compound  space group  case  method  remark  result
MoSiGe  P3212  -  DFT-r2SCAN  doubtful: two programs disagree under PBEsol  index of refraction at 589 nm 4.852
La₃RhNi₂Sn₃  P-62m  (10-10) slab, film thickness 12.8 Å  DFT-PBEsol  -  density of states N(E) averaged over approximately E_F ± 0.2 eV 0.580 states/eV per atom
WRh2Co  Ama2  -  DFT-PBEsol  -  density of states N(E) averaged over approximately E_F ± 0.2 eV 0.700 states/eV per atom; spin polarisation in the vicinity of the Fermi level -0.58 %; Voigt–Reuss–Hill shear modulus 148.8 GPa; isotropic Young's modulus in the Voigt–Reuss–Hill (VRH) scheme 383.6 GPa; maximum atom-resolved spin moment 0.635 Bohr magnetons; Poisson's ratio (Voigt–Reuss–Hill average) 0.289
Ag3Zn4Al4  P-1  -  PET-OMAD-S (machine-learned potential)  -  average volume per atom 15.5 Å³/atom
TaZn₃  P4/mmm  substitutional Ga impurity at the Zn site (next to 4 Ta and 8 Zn), 1 in every 24 substituted  DFT-HSE06  -  energy of substitution 0.18 eV
HfSnS₂Te₂  Cm  substitutional As impurity at the Te site (site 3 of 3), 1 in every 12 substituted  DFT-PBEsol  doubtful: the average over energy may be far from the value at the Fermi level itself, and can even change the other way  density of states N(E) averaged over approximately E_F ± 0.4 eV 0.309 states/eV per atom
Li₂RhGa  F-43m  neutral Li vacancy defect (next to 4 Ga and 4 Li), pure-element reservoirs, 32-atom supercell  rSCAN  doubtful: it includes the strain energy of another functional's geometry  formation enthalpy 0.99 eV
TaSiGe  Fmm2  -  DFT (LDA)  -  density of states N(E) averaged over approximately E_F ± 0.4 eV 0.286 states/eV per atom
BaCo₂B₂  I4/mmm  -  MACE-MPA-0 (machine-learned potential)  -  elastic constant C44 30.07 GPa; Poisson's ratio (Voigt–Reuss–Hill average) 0.243; longitudinal sound velocity v_l (polycrystalline) 4.869 km s⁻¹; speed of sound (shear waves, polycrystal) 2.837 km s⁻¹; Debye temperature (elastic) 375.2 K
V₃Mo₃Sb₂  R32  (10-10) slab, film thickness 4.1 Å  DFT-r2SCAN  -  average nearest-neighbor distance ⟨d_NN⟩ 2.465 Å; slab thickness between the outermost nuclei 3.157 Å; minimum nearest-neighbour distance 2.278 Å
YMn4Si2  Cmmm  neutral Mn-on-Si antisite, 28-atom cell, from the pure elements  DFT-r2SCAN  doubtful: a missing or small moment may come from starting with too little spin, or none  formation enthalpy 2.85 eV
Rb₂Cu₂HfTe₄  C222  substitutional Bi impurity at the Te site, 1 in every 16 substituted  DFT-PBEsol  -  cell spin magnetic moment 1 Bohr magnetons; maximum atom-resolved spin moment 0.185 Bohr magnetons
Sr4Ag  Fdd2  -  DFT-r2SCAN  -  density of states N(E) averaged over approximately E_F ± 0.2 eV 0.938 states/eV per atom
Ca₄MgTe₅  R-3m  (11-20) slab, film thickness 6.6 Å  DFT-HSE06  -  EA 2.85 eV
CrPd₁₄Ag  P4/mmm  neutral Pd vacancy defect (site 4 of 5), pure-element reservoirs, 32-atom supercell  SevenNet-0 (machine-learned potential)  -  formation enthalpy 1.11 eV
AgCu₃  -  (110) slab, ~8 Å thick ({100} of the parent cubic lattice), outermost Ag replaced by In  DFT-r2SCAN  -  workfunction 4.49 eV
V₆Mo₅Ir  Immm  neutral Ir antisite on the Mo site (site 2 of 3), 24-atom supercell  DFT-r2SCAN  -  density of states N(E) averaged over approximately E_F ± 0.4 eV 0.542 states/eV per atom
ZrCo2Ni4  I4/mmm  (101) surface, 3.7 Å film  DFT-r2SCAN  doubtful: it includes the strain energy of another functional's geometry  γ_surf 2.42 J/m^2
InGaAl₂N₄  C2/m  neutral Ga antisite on the In site, pure-element reservoirs, 32-atom supercell  DFT-r2SCAN  -  formation enthalpy -0.96 eV
BeCd₃Se₄  P-43m  -  DFT-PBEsol  -  Voigt–Reuss–Hill shear modulus 20.39 GPa; isotropic Young's modulus in the Voigt–Reuss–Hill (VRH) scheme 54.75 GPa; elastic constant C11 74.82 GPa; elastic constant C12 49.42 GPa; elastic constant C44 28.01 GPa; Poisson's ratio (Voigt–Reuss–Hill average) 0.342
TaNb₅Ga₂N₂  Amm2  -  DFT-r2SCAN  -  mean bond length at the Nb site for 2-fold coordination 2.201 Å
Zr₃AlC₂ MAX phase  -  substitutional Si impurity at the C site, 1 in every 16 substituted  DFT-PBEsol  -  density of states N(E) averaged over approximately E_F ± 0.4 eV 0.324 states/eV per atom
LaIrAl₂  Cmcm  (001) slab, film thickness 3.7 Å  DFT-PBEsol  -  computed band gap E_g 0.00 eV
Ni₂Cu₃Al₃  P-62m  (10-10) slab, film thickness 16.8 Å  MS-B86bl  doubtful: it includes the strain energy of another functional's geometry  γ_surf 2.02 J/m^2